According to r2SCAN ΔSCF on HSE06 geometries, an O atom (bonded to 1 H at 0.98 Å, 1 Zn at 1.95 Å and 1 In at 2.16 Å; bonded to the added H; 4.1 Å into the amorphous In3GaZn2O8 from the interface) at an O vacancy with added 2 H (charge +2; 6.0 Å into the amorphous In3GaZn2O8 from the interface) in a stack of amorphous Al2O3 on amorphous In3GaZn2O8 (remark: atoms' shifts narrowly missed their lab check; one small model of the interface; includes a wider rearrangement of the stack; the passivant doesn't stay bonded at the defect) has an O 1s binding energy shift with respect to the same atom without the defect of 2.33 eV.
At the ωB97M-V/SMD//B3LYP-D4 level, the aqueous cleavage of the Ge-O bond of GeF3-OSiH3 (a cluster model of SiGe's oxide) by water (3 further explicit waters, in pure water, associative path) (remark: this method missed its lab check; the change with temperature is unreliable) shows a Gibbs free energy barrier at 80 °C (largest rise from the reactants or any preceding minimum) of 48.1 kJ/mol, a log10 of the Eyring rate constant per bond (s⁻¹) in pure water at 80 °C of 5.8, a Gibbs free energy barrier at 160 °C (largest rise from the reactants or any preceding minimum) of 48.7 kJ/mol and a log10 of the Eyring rate constant per bond (s⁻¹) in pure water at 160 °C of 7.1.
According to PBE0-D3(BJ), the gas-phase reaction SnF4(OH2) → SnF4 + H2O has a reactant Sn-O distance to the leaving group of 2.278 angstrom, a total Wiberg-Mayer bond order to the leaving ligand of 0.28, a k_rel (relaxed force constant) of the bond undergoing dissociation of 71 N/m, a Σq_Bader over the atoms of the leaving ligand, reactant state of 0.09 e and a vertical electronic dissociation energy (unrelaxed fragments) of 100 kJ/mol.
At the r2SCAN+rVV10 level, the reaction [I]* + HfCl4 → Cl* + [I]HfCl3 at a full inhibitor layer of iodoethane (bound by EtI → C2H5* + I*; 2.7 per nm²) on bare Cu(111) (1.48 nm² cell) (remark: not checked against measurements; from a constrained structure, not a true saddle; the products lie above the transition state; the top may be a constrained point on the way into the layer) shows a transition-state energy relative to the separated reactants of -0.28 eV.
According to ωB97X-D3(BJ), gaseous PO2F⁺ (doublet, cation of: fluorodioxophosphorus) has a highest oxygen atomic spin population (Hirshfeld) of 0.84 and a Hirshfeld spin population on the F atom of 0.02.
At the HSE06 level, an O vacancy near the interface of monoclinic HfO2(001) on amorphous SiO2 (0.5 Å into the monoclinic HfO2 from interface 2, at a site bonded to 2 Hf + 1 Si) (remark: one site in one model; shallow levels aren't counted; includes a wider rearrangement of the stack) shows a favoured charge state with the Fermi level at the valence band edge of monoclinic HfO2 of 2 e and a lowest-formation-energy charge state for EF at the conduction band edge of m-HfO2 of -1 e.
According to PBEsol ΔSCF on r2SCAN+rVV10 geometries, a C atom (in CH3Al; bonded to 3 H and Al) of the adsorbed product of the step O-AlMe2* + H → O-AlMe* + CH4 (earlier: AlMe3 monomer binds at O-H and loses Me as CH4) on α-cristobalite SiO2(101) with 4.9 single silanols per nm² (coverage 0.61 per nm²) (remark: its lab check passed, but had no case like this; the product may have lower forms) has a BE(C 1s) relative to E_vac of the surface prior to adsorption (single-line experimental calibration) of 289.21 eV.
At the rev-vdW-DF2//r2SCAN+rVV10 level, bis(tert-butylimido)bis(dimethylamido)molybdenum adsorbed on a full inhibitor layer of aniline (bound by aniline → C6H6N* + ½ H2; 2.0 per nm²), less one molecule per cell, on bare tungsten(110) (1.48 nm² cell) (remark: not checked against measurements) shows an energy of molecular adsorption, with negative values meaning bound of -2.05 eV.
At the harmonic transition-state theory on rev-vdW-DF2 level, the dissociation of adsorbed RuF into adsorbed Ru and F on Ru(0001) with 3.9 preadsorbed C atoms per nm² (1.02 nm² cell) (remark: this method missed its lab check on clean surfaces' barriers; the search may have missed a lower arrangement of the layer) shows a log10(k1/s⁻¹), forward step, T = 200 °C of 0.6, a log10(k1/s⁻¹), forward step, T = 300 °C of 2.7, a log10(k1/s⁻¹), forward step, T = 400 °C of 4.2 and a log10 of the reverse rate coefficient in s⁻¹ per surface site at 300 °C, for unit coverages of the reacting species of 11.2.
According to HSE06 ΔSCF on r2SCAN+rVV10 geometries, an N atom (bonded to N and O) of intact adsorbed N2O on non-crystalline Al2O3 carrying 7.2 fluorine atoms per nm² of surface (coverage 0.90 per nm²) (remark: not checked against measurements; one small patch, and a learned potential made the glass; the surface is metastable, as it has a lower form; less sure, as electrons probably drifted into a level that the hole pulls down) has a core-level N 1s binding-energy shift (relative to N bonded to N and O in gaseous N2O) of 0.37 eV.
At the r2SCAN+rVV10 level, a free-standing (101) film of 8 cation layers cut from polar orthorhombic (Pca21) HfO2 (polar axis c, at +3% biaxial strain, with 1 × (OH⁻ added on the positive face and H⁺ added on the negative face) per 39 Å² cell) (remark: not checked against measurements) shows an average bond distance in metal layer 7 counting from the positively polarised surface of 2.143 angstrom and an average bond distance in metal layer 8 counting from the positively polarised surface of 2.067 angstrom.
According to r2SCAN + T-matrix, vanadium replacing Si in 4H-SiC (4H polytype, quasi-cubic (k) Si site, charge -1, 2 unpaired electrons) (remark: not checked against measurements; the defect's scattering is probably a little low; a weak resonance can come from the cell's size; leaves out scattering by the defect's spin or reorientation) has a phonon frequency at the scattering resonance of 5.2 THz.
At the scalar-relativistic Hartree-Fock level, an isolated pair of neutral S and Cs atoms (lowest electronic state found, classical scattering by the repulsive part of the potential, by centre-of-mass energy) (remark: not checked against measurements) shows a momentum-transport cross section for collisions at 100 eV of 4.91 Å², a momentum-transport cross section for collisions at 300 eV of 2.87 Å², a momentum-transport cross section for collisions at 1000 eV of 1.39 Å² and a momentum-transport cross section for collisions at 3000 eV of 0.661 Å².
According to r2SCAN + Boltzmann transport with a constant mean free path, Ga3Hf2 (Fdd2) (r2SCAN structure, axes c < a < b) (remark: this method missed its lab check) has a Hall carrier density at 295 K from the absolute value of the average Hall coefficient of 1.46 ×10²² cm⁻³ and a 295 K Hall mobility per nm of MFP of 2.28 cm2/V·s.
At the r2SCAN+rVV10 level, a freestanding (010)-oriented monoclinic Hf0.5Zr0.5O2 (P21/c) thin film with a thickness of 6 cation layers (Hf and Zr in alternate planes, with 1 × (3 O replaced by 2 N) on each face per 27 Å² cell) (remark: not checked against measurements) shows a mean bond length of N bound to 4 cations (inside the film) of 2.13 Å and a mean Bader charge of N bound to 4 cations (inside the film) of -1.55 e.
According to ωB97X-D3(BJ), a gas-phase ligand-exchange intermediate (reactants AlF3 + BH3, products AlHF2 + BH2F) (singlet, with both the old and the new bonds) has an Al–F distance (bond broken in the reaction) of 1.76 angstrom, an Al-F Mayer bond order (bond broken by the reaction) of 0.71, a B–H distance (bond broken in the reaction) of 1.31 angstrom, a B-H Mayer bond order (bond broken by the reaction) of 0.55, an Al–H distance (bond formed in the reaction) of 1.73 angstrom and a MBO of the Al–H bond that forms in the reaction of 0.43.
According to HSE06 on r2SCAN geometries, an O atom (bonded to 3 In and 1 Ga; 3.49 Å from the defect) at interstitial H (charge +1; as a hydroxyl; nearest metals In at 2.4 Å, In at 2.6 Å, Ga at 2.6 Å, Ga at 2.6 Å and Zn at 2.7 Å) in amorphous oxide with a metal composition of In:Ga:Zn = 3:2:1 (remark: such values missed their lab check; a learned potential made the glass; the sign means little, as η is near 1) has a ¹⁷O quadrupole coupling constant (C_Q) of -1.83 MHz.
According to PBE0-D3(BJ)//ωB97X-D3(BJ), the gas-phase ligand exchange Ni(CH2CHCH2)Cp + SiH2Cl2 → NiCpCl + SiH2ClCH2CHCH2 (remark: not checked against measurements; spin-contaminated; part of the path wasn't followed, so the barrier may be higher) has an activation enthalpy at 298 K relative to the separated reactants on the singlet surface of 91.4 kJ/mol.
According to r²SCAN, the Zr vacancy defect on the CrB-type ZrSi(001) surface terminated by both Si and Zr atoms (ideal cut) (remark: not checked against measurements; uses lower magnetic states in which it wasn't relaxed; this ideal face wouldn't be stable in equilibrium) has a Vineyard attempt frequency along [100] of 23 THz and a TS imaginary frequency, magnitude, [100] direction of 2.7 THz.
According to r²SCAN, interstitial H in wurtzite ZnO (P63mc) has a r_min(H–O), charge state q = +1 of 0.97 angstrom.
According to PBE0-D3(BJ)//ωB97X-D3(BJ), the product complex of the gas-phase ligand exchange Ru(Me-amd)2(CO)2 + SiH2Cl2 → Ru(Me-amd)Cl(CO)2 + SiH2ClN(C(CH3)(NCH3))(CH3) (singlet; Me-amd: N,N'-dimethylacetamidinate) (remark: not checked against measurements) has a relative enthalpy at 298 K (vs. separated reactants) of -48.1 kJ/mol.
At the ωB97X-D3(BJ) level, the gas-phase reaction Si(CH3)2(N(CH3)2)2 + Si(OH)(CH3)(OSiH3)2 → Si(CH3)(OSiH3)2(OSi(CH3)2(N(CH3)2)) + HN(CH3)2 (second reactant: a molecular model of a silanol beside a methyl; surface modeled: a low-k organosilicate) shows an activation entropy ΔS‡ at 298 K and 1 bar for the singlet pathway from isolated reactants of -236.3 J/(mol K) and a ΔZPE‡ (singlet, relative to separated reactants) of 15.7 kJ/mol.
According to r2SCAN ΔSCF on r2SCAN+rVV10 geometries, a surface N atom (bonded to 3 Al, and to Zr of the adsorbate; level with the adsorbate-free surface's top heavy atom; one of 2 alike) beside intact adsorbed ZrCl4 on pristine AlN (10-10) facet (coverage 1.08 per nm²) (remark: its lab check passed, but had no case like this) has a BE(N 1s) relative to E_vac of the surface prior to adsorption (single-line experimental calibration) of 401.44 eV, a N 1s CLS relative to the substrate component of 0.33 eV, an initial-state contribution to the N 1s core-level shift relative to the substrate peak of 0.52 eV and a N 1s XPS shift due to final-state effects, measured from the substrate's own peak of -0.19 eV.
At the rev-vdW-DF2 level, dmap adsorbed on Ni/Si-terminated NiSi(111) precovered with 7.8 O per nm² (1.16 nm² cell, dmap: 1-dimethylamino-2-propoxide) (remark: the surface itself rearranges; the layer rearranges into a lower form than its reference; the layer has a lower arrangement that the search missed; the search may have missed a lower arrangement of the layer) shows a total net Bader charge summed over the adsorbate atoms of -0.67 e, an adsorption-induced work function change of -1.63 eV and a largest harmonic frequency of the adsorbed species of 3090 cm⁻¹.